Simulation summary

compound  system  functional  remark  result
MoO$_{2}$F$_{2}$(ads) → MoO$_{2}$F(ads) + F(ads) on Mo(110) at an O precoverage of 10.7 nm⁻²  1.12 nm² of surface per periodic cell  r²SCAN+rVV10//rev-vdW-DF2  the same calculation in rev-vdW-DF2 missed its lab check on clean surfaces' barriers; the layer has a lower arrangement that the search missed; the layer rearranges into a higher form than its reference, and a lower one may exist  E$_{TS}$ − E(gas-phase reactant) -2.82 eV; TS energy shift, covered minus clean surface, gas-referenced 1.29 eV
HI* → H* + I* on CO-precovered Ir(111) (7.8 CO/nm²)  1.03 nm² of surface per periodic cell  rev-vdW-DF2  this method missed its lab check on clean surfaces' barriers; the layer rearranges into a higher form than its reference, and a lower one may exist; any barrier to entering the layer is left out; the saddle is mainly another motion than the bond's breaking  E$_{TS}$ − E(gas-phase reactant) -0.29 eV
N$_{2}$H$_{4}$* → NH$_{2}$NH* + H* on Ru(0001) precovered with 5.9 C$_{2}$H$_{5}$/nm²  1.02 nm² of surface per periodic cell  optB88-vdW//rev-vdW-DF2  the same calculation in rev-vdW-DF2 missed its lab check on clean surfaces' barriers; any barrier to entering the layer is left out  E$_{TS}$ − E(gas-phase reactant) 0.11 eV
reaction Rh(cod)(Cp)* → Rh(cyclo[CH2CH2CHCHCH2CHCHCH])(Cp)* + H* on Rh(211) precovered with 7.3 CO per nm²  1.78 nm² cell, cod: 1,5-cyclooctadiene  RPBE//rev-vdW-DF2  the barrier may be far too high, as the path may not begin at the reactant's lowest pose  E$_{TS}$ − E(gas-phase reactant) 3.95 eV; TS energy shift, covered minus clean surface, gas-referenced 3.23 eV